Calculations on ordered Ga₀.₆Al₀.₄Sb (#160) with DFT (PBE) yield a V/N of 30.1 Å3/atom.

With DFT (PBE), we obtain for ordered Mg₀.₂₅Cd₀.₅Zn₀.₂₅Te (#82) (+1% biaxial strain in the (001) plane) a V/N of 34.2 Å3/atom.